Computed values

harmonic transition-state theory on rev-vdW-DF2 predicts that the reaction Co(tmeda)Cl2* + SiCl3* → Co(tmeda)Cl* + SiCl4* on Si-terminated CoSi2(111) (tmeda: tetramethylethylenediamine) (remark: this method missed its lab check on barriers; close to its periodic image, so may depend on the cell's size; further bonds break past the saddle) has a log10(k_f/s⁻¹) at 200 °C, per site at unit coverages of 9.4, a log10(k_f/s⁻¹) at 300 °C, per site at unit coverages of 9.7, a log10(k_f/s⁻¹) at 400 °C, per site at unit coverages of 9.9 and a log10(k_rev/s⁻¹) at 300 °C, per site at unit coverages of 10.8.

r2SCAN gives Nb on Al's site in Al3Nb in I4/mmm (the 4d Al site, D022 structure) a relaxation volume in a 256-site supercell of 7.2 Å^3 and a shortest defect–Al distance of 2.77 Å.

ωB97X-D3(BJ) predicts that gaseous As(vinyl)3⁺ (doublet, cation of: trivinylarsine) has a Hirshfeld charge on As of 0.48 e, a least positive Hirshfeld charge on one vinyl ligand of 0.16 e, a most positive Hirshfeld charge on one vinyl ligand of 0.17 e, a Hirshfeld spin population ρ_spin(As) of 0.56, a lowest Hirshfeld spin population on one vinyl ligand of 0.10 and a highest Hirshfeld spin population on one vinyl ligand of 0.17.

optB88-vdW//rev-vdW-DF2 gives the reaction Ru(Me-amd)* + H* → Ru* + HMe-amd* on Ru(10-11) (HMe-amd: N,N'-dimethylacetamidine, Me-amd: N,N'-dimethylacetamidinate) (remark: this method puts whole depositions too far uphill) a Δ_rE for separately adsorbed species of 0.08 eV.